DFT results

At the r²SCAN level, the rhombohedral Ir2 Ni1 Pd1 (11-20) surface (R-3m) (t$_{film}$ = 4.0 Å) shows a nearest-neighbor distance averaged over all atoms of 2.520 Å, a film thickness measured between the outermost atomic centers of 2.817 Å and a shortest interatomic distance of 2.400 Å.
According to r²SCAN, the rhombohedral Cr6 Ta7 (10-11) surface (R-3m) (t$_{film}$ = 12.6 Å) has a nearest-neighbor distance averaged over all atoms of 2.520 Å, a film thickness measured between the outermost atomic centers of 11.73 Å and a shortest interatomic distance of 1.907 Å.
According to r²SCAN, the tetragonal As2 Ga1 Pd7 (100) surface (I4/mmm) (t$_{film}$ = 5.9 Å) has a nearest-neighbor distance averaged over all atoms of 2.502 Å, a film thickness measured between the outermost atomic centers of 4.197 Å and a shortest interatomic distance of 2.436 Å.
At the PBEsol level, a (001) thin film of In2 Ni2 Sr1 (about 10 Å thick, orientation given in the ordered crystal's axes, with tin in place of the outermost indium) shows a nearest-neighbor distance averaged over all atoms of 2.575 Å, a vertical height h between the lowest and highest atoms of 8.608 Å and a separation between a replacement atom and the closest atom in the rest of the thin film of 2.485 Å.
According to r²SCAN, the (100) surface of Ta2MoSi2 (P4/mbm) (13.1 Å film) has a nearest-neighbor distance averaged over all atoms of 2.505 Å, a film thickness measured between the outermost atomic centers of 11.79 Å and a shortest interatomic distance of 2.407 Å.
At the HSE06 level, the Ruddlesden-Popper Ba$_2$SnO$_4$ (100) surface (I4/mmm) (t$_{film}$ = 8.3 Å) shows a nearest-neighbor distance averaged over all atoms of 2.219 Å, a film thickness measured between the outermost atomic centers of 6.703 Å and a shortest interatomic distance of 2.010 Å.
At the HSE06+D3 level, an atomically thin sheet of monoclinic S3 Se1 W2 (Pc) (1-layer) shows a nearest-neighbor distance averaged over all atoms of 2.411 Å, a vertical height h between the lowest and highest atoms of 3.274 Å, a cell parameter a of 5.501 Å and a b lattice parameter of 6.350 Å.
At the r²SCAN level, the tetragonal Cu2 Se4 Si1 (101) surface (I-42m) (t$_{film}$ = 4.7 Å) shows a nearest-neighbor distance averaged over all atoms of 2.271 Å, a film thickness measured between the outermost atomic centers of 3.724 Å and a shortest interatomic distance of 2.247 Å.
At the r²SCAN level, the monoclinic Ag1 Cu2 La8 (110) surface (C2/m) (t$_{film}$ = 14.8 Å) shows a nearest-neighbor distance averaged over all atoms of 2.942 Å, a film thickness measured between the outermost atomic centers of 14.41 Å and a shortest interatomic distance of 2.801 Å.
At the HSE06 level, the rhombohedral As4 Cd1 In4 Se1 (11-20) surface (R3m) (t$_{film}$ = 8.6 Å) shows a nearest-neighbor distance averaged over all atoms of 2.608 Å, a film thickness measured between the outermost atomic centers of 7.082 Å and a shortest interatomic distance of 2.567 Å.
According to r²SCAN, the (001) surface of Zr3CoGe2 (Pnma) (10.4 Å film) has a nearest-neighbor distance averaged over all atoms of 2.535 Å, a film thickness measured between the outermost atomic centers of 9.150 Å and a shortest interatomic distance of 2.343 Å.
At the r²SCAN level, the orthorhombic Ca1 In1 Mg1 (001) surface (Pnma) (t$_{film}$ = 8.7 Å) shows a nearest-neighbor distance averaged over all atoms of 3.035 Å, a film thickness measured between the outermost atomic centers of 7.172 Å and a shortest interatomic distance of 2.901 Å.
At the r²SCAN level, the tetragonal Ir2 Rh1 (100) surface (I4/mmm) (t$_{film}$ = 6.7 Å) shows a nearest-neighbor distance averaged over all atoms of 2.594 Å, a film thickness measured between the outermost atomic centers of 5.162 Å and a shortest interatomic distance of 2.578 Å.
According to HSE06, the rhombohedral Ca1 Hf1 O3 (10-11) surface (R-3) (t$_{film}$ = 9.1 Å) has a nearest-neighbor distance averaged over all atoms of 2.043 Å, a film thickness measured between the outermost atomic centers of 8.533 Å and a shortest interatomic distance of 1.898 Å.
At the r²SCAN level, the rhombohedral S1 Te1 Y2 (11-20) surface (R3m) (t$_{film}$ = 5.9 Å) shows a nearest-neighbor distance averaged over all atoms of 2.752 Å, a film thickness measured between the outermost atomic centers of 4.685 Å and a shortest interatomic distance of 2.629 Å.
According to r²SCAN, the rhombohedral Au1 Cu1 F6 (11-20) surface (R-3) (t$_{film}$ = 10.6 Å) has a nearest-neighbor distance averaged over all atoms of 1.868 Å, a film thickness measured between the outermost atomic centers of 10.10 Å and a shortest interatomic distance of 1.734 Å.